Simulation summary

| formula | symmetry | system | functional | remark | result |
|---|---|---|---|---|---|
| Ta$_{2}$Nb$_{3}$Mn | R$\bar{3}$m | - | DFT (r2SCAN) | - | heat of formation 0.1 eV atom⁻¹ |
| LaAgGa$_{2}$Al | I$\bar{4}$m2 | - | DFT (PBEsol) | - | intrinsic resistivity at 300 K 18 μΩ-cm |
| BeZnSnSiAs$_{4}$ | I$\bar{4}$ | - | PET-MAD-S 1.6+D3(BJ) (machine-learned potential) | - | C$_{44}$ 56.48 GPa; highest Gamma-point phonon wavenumber of the calculated cell 504.0 cm⁻¹; enthalpy of mixing ΔH$_{mix}$ from the I$\bar{4}$ end members Be$_{2}$SnSiAs$_{4}$ and Zn$_{2}$SnSiAs$_{4}$ 13.50 meV per atom; Hill-averaged Poisson ratio 0.239; longitudinal wave velocity of the polycrystalline aggregate 5.046 km/s; isotropic aggregate V$_{S}$ 2.957 km/s |
| PtSeSO$_{8}$ | Cm | ε$_{biax}$ = +1.6% in the (010) plane | r2SCAN+D3(BJ) | - | cell parameter a 9.921 Å; unit-cell parameter c 4.727 Å; ρ$_{calc}$ 4.791 g cm⁻³; nearest-neighbor distance averaged over all atoms 1.607 Å; shortest O–X distance (X in the first shell) 1.418 Å; maximum first-shell O–neighbour separation r$_{max}$ 1.717 Å |
| BiCuO$_{2}$ | P6$_{3}$/mmc | - | hybrid DFT (HSE06) | - | ρ$_{calc}$ 7.342 g cm⁻³; nearest-neighbor distance averaged over all atoms 1.965 Å; cell parameter a 3.703 Å; unit-cell parameter c 11.60 Å; mean nearest-neighbour (NN) distance of bismuth for a coordination number of 6 2.395 Å |
| NaZnAsO$_{4}$ | I$\bar{4}$ | - | HSE12s | - | calculated electronic band gap 5.5 eV |
| Sr3V2O8 | R-3m | +3% biaxial strain in the (10-10) plane | DFT (r2SCAN) | without LO-TO splitting | ω$_{max}$(Γ) 877 cm⁻¹ |
| FeNi3Al4 | P4/mmm | - | DFT (PBEsol) | - | near-Fermi-level density of states (DOS, window half-width ≈ 0.2 eV) 0.591 states/eV per atom |
| TiRuNiAl | P4mm | - | vdW-DF-cx | - | heat of formation -0.7 eV atom⁻¹ |
| TiSi2-type TiGe$_{2}$ | - | - | hybrid DFT (HSE06) | - | near-Fermi-level density of states (DOS, window half-width ≈ 0.2 eV) 0.262 states/eV per atom |
| Sr$_{2}$CaPd$_{3}$Si$_{6}$ | C2/m | keeping the Sr$_{2}$CaNi$_{3}$Si$_{6}$ lattice | DFT (r2SCAN) | - | wavenumber of the lowest-lying optical phonon at the Brillouin zone centre (negative if imaginary) 36.84 cm⁻¹ |
| ordered Pb$_{2}$TeBr$_{0.5}$Cl$_{1.5}$ | Cm | - | DFT (LDA) | - | atomic volume 30 Å³ per atom |